Calculated properties

TASK on r2SCAN geometries predicts that ZnO (P63mc) with F on 6.25% of the O sites (2.6×10²¹ cm⁻³) (periodic array of neutral dopants, at the undoped r2SCAN lattice, no spin-orbit coupling) (remark: the same calculation in HSE06 missed its lab check) has a rigid-band optical mass m*$_{opt}$ along c of the undoped crystal at matched electron density of 0.545 m_0 and an optical mass tensor component normal to c for undoped host bands rigidly filled to the same electron density of 0.567 m_0.
r2SCAN-D4//ωB97X-D3(BJ) predicts that gaseous ZrEtCl2⁻ (singlet, rearranged, anion of: dichloro(ethyl)zirconium) (remark: a ground state's spin is unsure) has a singlet-to-triplet electronic energy change of 0.02 eV.
RPBE//rev-vdW-DF2 gives the elementary step NCCN* + * → CCN* + N* on Ru(10$\bar{1}$5) a transition-state energy relative to the adsorbed reactant of 0.91 eV.
HSE06+D3(BJ)//r2SCAN+rVV10 predicts that a 6-atom ruthenium cluster supported on monolayer HfS$_2$ in the 1T phase (minimum-energy configuration found, non-reacted with the surface) (remark: the same calculation in r2SCAN+rVV10 missed its lab check; a much lower form may have been missed; a larger cell may hold a lower, longer shape; rests on an intact structure that is metastable against reacting with the surface; the flat form isn't level) has a reaction energy for dissociation into adsorbed fragments of 4 and 2 atoms of 0.02 eV.
DFT-PBEsol predicts that the Si vacancy on the Si/Zr-terminated (101) surface of CuAl$_2$-type Zr$_2$Si (ideal surface with the energetically preferred termination) (remark: the same calculation in r2SCAN missed its lab check on pure metals' adatoms; this ideal face wouldn't be stable in equilibrium; the path runs obliquely to this direction) has a hopping barrier along [$\bar{1}$$\bar{1}$1] of 2.11 eV, an E$_f$ + E$_m$, diffusion ∥ [$\bar{1}$$\bar{1}$1], stoichiometric, 300 °C of 3.32 eV, a barrier height for migration crosswise to [$\bar{1}$$\bar{1}$1] of 2.11 eV and an effective diffusion barrier across [$\bar{1}$$\bar{1}$1], formation energy plus migration barrier, stoichiometric crystal at 300 °C of 3.32 eV.
HSE06 ΔSCF on r2SCAN+rVV10 geometries predicts that a Cl atom (bonded to Zn of the surface) of reacted SiMe3Cl (split into C3H9Si (on O) and Cl (on Zn)) on hydroxylated (0001) surface of wurtzite ZnO with 5.6 bridging OH groups per nm² (coverage 0.92 × 10¹⁴ cm⁻²) (remark: not checked against measurements; the slab has an unscreened polarization field; other products may be lower) has a Cl 2p3/2 binding energy shift relative to Cl bonded to Si in gas-phase trimethylchlorosilane of -3.78 eV.
RPBE predicts that the bcc Mo(110) / bcc W(110) junction (the lowest in energy of 3 small samples, listed from the bottom up, strained by up to 0.3%, close-packed rows parallel, with about 50% of the atoms exchanged at random between the two interfacial planes) (remark: the same calculation in r2SCAN missed its lab check; the mixing is imposed, and needn't be stable) has a W$_{adh}$ for Mo (bottom)/W (top), incl. unmixing energy of 5.78 J/m².
TASK on r2SCAN geometries predicts that β-Ga$_2$O$_3$:Sn (C2/m) with [Sn] = 3.2×10²¹ cm⁻³ (8.33% of the Ga sites) (neutral dopant in a periodic supercell, site coordinated by 6 O, undoped r2SCAN lattice parameters, C$_s$ site symmetry, without SOC) (remark: the same calculation in HSE06 missed its lab check) has a calculated ΔE$_g$ (undoped host, same electron density, jellium background) of -0.112 eV, an increase in the optical gap ΔE$_g$,opt (undoped host, equal electron density in jellium) of 1.733 eV, an optical mass m$_{opt}$ with the donors replaced by host atoms and jellium at the same free-electron count of 0.593 m_0 and a bare free-carrier plasmon energy of the impurity-free host with the same number of added electrons in jellium of 2.72 eV.
DFT (r2SCAN) gives a Ga atom (bonded to 5 O at 1.88 to 2.04 Å) in amorphous indium gallium zinc oxide with an atomic ratio of In:Ga:Zn = 4:2:3 (melt-quench model no. 4, without defects) (remark: such values missed their lab check; a learned potential made the glass) a ⁷¹Ga quadrupolar coupling constant C_Q of 9.6 MHz and a quadrupole asymmetry parameter η of 0.42.
r2SCAN with HSE06 band edges predicts that S on O's site in α-Ga2O3 (R-3c) (remark: an unsure finite-size correction; the host's gap may be too narrow) has a charge-state transition level (+6/+5) referenced to the VBM of 1.10 eV and a charge-state transition level (+6/+5) under the CBM of 3.54 eV.
ωB97M-V//ωB97X-D3(BJ) gives the gas-phase dissociative electron attachment e⁻ + SnCl3(acac) → SnCl3⁻ + acac (acac: acetylacetonato) (remark: not checked against measurements) a thermochemical threshold at 0 K of -1.00 eV.
r2SCAN+rVV10 gives the reaction Mo(CO)6 → Mo(CO)5* + CO* at a full inhibitor layer of butanoic acid (bound by nPrCOOH → C4H7O* + O* + ½ H2; 3.9 per nm²) on clean molybdenum (110) surface (A = 1.54 nm² per cell) (remark: not checked against measurements; an unconfirmed saddle; the inhibitors move aside, over an unknown barrier) a transition-state energy referenced to the reactants at infinite separation of 1.46 eV, an E$_a$ from the adsorbed state of 1.95 eV and a ΔE$_{TS}$ = E$_{TS}$(with inhibitor) − E$_{TS}$(without inhibitor), best site on each surface of 6.77 eV.
rev-vdW-DF2 gives Ni(tmeda)Cl2 adsorbed on Al/Ni-terminated NiAl(110) (tmeda: tetramethylethylenediamine) (remark: this method missed its lab check on binding energies) a ΔG$_{ads}$ (harmonic approximation, 200 °C, 10 Pa) of -0.34 eV, a ΔG$_{ads}$ (harmonic approximation, 300 °C, 10 Pa) of -0.08 eV and a ΔG$_{ads}$ (harmonic approximation, 400 °C, 10 Pa) of 0.17 eV.
HSE06 on r2SCAN+rVV10 geometries gives Hf$_{0.5}$Zr$_{0.5}$O$_2$:Te (12.5 cat%) in the monoclinic P21/c phase (fully relaxed, single Hf$_{14}$Zr$_{14}$Te$_4$O$_{64}$ SQS) (remark: not checked against measurements) a calculated band gap (counting any defect levels) of 4.05 eV.
rev-vdW-DF2 predicts that the elementary step CH$_3$N(CH$_2$)CHC(CH$_2$)O* + * → CH$_2$N(CH$_2$)CHC(CH$_2$)O* + H* on Cu(111) has a breaking C-H bond distance at the TS of 1.87 angstrom, an absolute value of the transition-state imaginary frequency, frozen slab of 714 cm-1, a Bader charge on the adsorbate in the transition state (net) of -0.80 e and a ZPE correction to the forward barrier of -0.18 eV.
r2SCAN+rVV10//rev-vdW-DF2 predicts that CH$_3$CNCH on Ir(111) (remark: the same calculation in rev-vdW-DF2 missed its lab check) has an E$_f$ [CH$_4$(g)/NH$_3$(g)/H$_2$(g) reference] of 3.41 eV.
HSE06 on r2SCAN geometries predicts that a Ga atom (bonded to 4 O; to 5 O without the defect; 3.97 Å from the defect) at an O vacancy holding one H (charge +1; as H on metal; the missing O was bonded to 1 In, 2 Ga and 1 Zn; nearest metals Ga at 1.8 Å, Ga at 2.1 Å, In at 2.2 Å, Zn at 2.4 Å and Zn at 3.6 Å) in amorphous In-Ga-Zn oxide (In:Ga:Zn = 1:2:1) (remark: such values missed their lab check; a learned potential made the glass) has a ⁷¹Ga quadrupolar coupling constant C_Q of -16.3 MHz.
HSE06 on r2SCAN geometries predicts that an H atom (neighbours Ga at 1.65 Å (which has 3 O), In at 1.89 Å (4 O); nearest O at 2.75 and 2.76 Å) at an O vacancy holding one H (charge +1; as H on metal; the missing O was bonded to 1 In, 1 Ga and 1 Zn; nearest metals Ga at 1.8 Å, In at 2.0 Å, Zn at 2.8 Å, In at 3.4 Å and Zn at 3.7 Å) in amorphous indium gallium zinc oxide with an atomic ratio of In:Ga:Zn = 5:1:6 (remark: such values missed their lab check, which had only other elements; a learned potential made the glass) has a C_Q(²H) of 0.072 MHz and a quadrupole asymmetry parameter η of 0.34.
r2SCAN+rVV10 gives a free-standing (111) film of 5 cation layers cut from monoclinic (P21/c) ZrO2 (with 1 NH3 taken up on each face per 49 Å² cell) (remark: not checked against measurements) a separation of cation layers 1 and 2 (layer 1 outermost, mean of the two faces) of 2.837 angstrom and a separation of cation layers 2 and 3 (layer 1 outermost, mean of the two faces) of 2.846 angstrom.
r2SCAN+rVV10 gives monoclinic (P21/c) ZrO2 with Ca on 3.12% of the cation sites and compensating vacancies on 1.56% of the O sites (clamped to the polar phase's (001) plane at -1% biaxial strain, in its own lowest orientation, one quasi-random Zr31CaO63 cell) (remark: not checked against measurements) a mean static relative permittivity at constant strain of 19.0, a strain-clamped static relative permittivity normal to the film, longest cell axis out of plane and unique twofold axis in plane of 16.1, an average ion-clamped dielectric constant ε$_∞$ of 4.84, an ε$_{min}$^S (static, smallest principal value) of 15.8, an ε$_2$^S (static, ε$_1$^S ≤ ε$_2$^S ≤ ε$_3$^S, principal values) of 20.2 and a largest principal static dielectric constant at fixed strain of 20.9.
ωB97X-D3(BJ) gives gaseous 1,4-C6H4F2⁺ (doublet, cation of: 1,4-difluorobenzene) a vibrational zero-point energy of 2.310 eV.
LC-ωPBE-D3(BJ)/SMD//B3LYP-D4 gives the wet-etch reaction in which aqueous F⁻ breaks the Si-Si bond of silicon modeled as a Si(SiH$_3$)$_2$F-SiH$_3$ cluster (3 additional explicit water molecules, 1 M etchant, associative mechanism) (remark: this method missed its lab check) a Gibbs free energy barrier at 25 °C (largest rise from the reactants or any preceding minimum) of 95.3 kJ/mol and a log10(k$_{Eyring}$/s⁻¹) per bond at 25 °C with 1 mol/L etchant of -3.9.
HSE06 on r2SCAN geometries predicts that ZnO (P63mc) with La on 2.78% of the Zn sites (1.2×10²¹ cm⁻³) (periodic array of neutral dopants, at the undoped r2SCAN lattice, no spin-orbit coupling) (remark: this method missed its lab check) has a calculated E$_g$(doped) − E$_g$(undoped), taken between host-like band edges of -0.061 eV.
scalar-relativistic MP2 predicts that an isolated system of one neutral neon atom and one neutral hafnium atom (lowest-energy spin-unrestricted solution found) (remark: unlike r2SCAN's) has a 2M_S at R = 1.5 Å of 2 and a 2M_S at R = 1.6 Å of 2.
PBEsol on rescaled r2SCAN geometries predicts that hexagonal NbSi$_2$ (No. 180) (remark: not checked against measurements) has an area-normalized bulk ballistic conductance G$_{bal}$/A along [0001] at 300 K of 0.351 ×10¹⁵ S/m².
ωB97M(2)//PBE0-D3(BJ) predicts that the gas-phase reaction Nb(OEt)5 → NbH(OEt)4 + MeCHO (remark: not checked against measurements; the saddle lies below the separated products) has a one-step enthalpy of the transition state relative to the reactants at 298 K of 167.4 kJ/mol.
ωB97M-V//ωB97X-D3(BJ) gives the homogeneous gas reaction in which Ta(CH$_3$)$_3$Cl$_2$ and Si$_2$H$_6$ swap ligands to yield TaH(CH$_3$)$_3$Cl and SiH$_3$SiH$_2$Cl (remark: not checked against measurements) an enthalpic barrier at 298 K from infinitely separated reactants along the singlet reaction path of 106.4 kJ/mol.
optB88-vdW//PBE0-D3(BJ) gives the gas-phase reaction Al(EtCp)(CH3)2 → Al(EtCp)(CH3) + CH3 (remark: not checked against measurements) a molar reaction enthalpy at 298 K of 303.8 kJ/mol.
DFT (r2SCAN) gives an In atom (bonded to 6 O; 3.07 Å from the defect) at interstitial H (charge -1; as a hydroxyl; nearest metals Ga at 2.5 Å, In at 2.6 Å, Zn at 2.8 Å, Zn at 2.9 Å and In at 3.1 Å) in a-InGaZnO$_4$ (remark: such values missed their lab check, which had only other elements; a learned potential made the glass; it may ionize in a larger cell; metals trap two of the electrons, and in HSE06 such forms are almost never as stable as charge +1) a C_Q (e²qQ/h) of ¹¹⁵In of 109 MHz and a quadrupole asymmetry parameter η of 0.49.
HSE06 ΔSCF on r2SCAN+rVV10 geometries predicts that an In atom (in C2H6In; bonded to 2 C, and to 2 F of the surface) of reacted InMe3 (split into C2H6In (on F) and CH3 (on Al)) on amorphous Al2O3 with 7.2 F per nm² (coverage 0.90 per nm²) (remark: not checked against measurements; one small patch, and a learned potential made the glass; the surface is metastable, as it has a lower form; other products may be lower) has a BE(In 3d5/2) − BE(In 3d5/2, In bonded to 3 C in gaseous InMe3) of 1.96 eV.
rev-vdW-DF2 gives outward migration of atomic nitrogen at the aluminum-terminated (100) surface of RuAl (N overlayer of areal density 5.6 nm⁻² (4 atoms per cell), most weakly held atom rising from its optimal site 2.15 to 4.3 Å beneath the surface to its optimal site no more than 2.15 Å beneath it, remainder left adsorbed) (remark: not checked against measurements) an attempt frequency at 300 °C of 7.9e+12 s⁻¹.
B3LYP-D4/C-PCM predicts that the second transition state in the aqueous cleavage of the Si-H bond of Si-H on the dimer of a nine-atom cage cut from Si(100) and capped with H (a cluster model of silicon) by HF2⁻ (3 further explicit waters, etchant at 1 mol/L, associative path; at this point: Si-H breaks and H transfer) has a length of the Si–H bond to the leaving group of 1.816 angstrom and a magnitude of the imaginary wavenumber of 397 cm-1.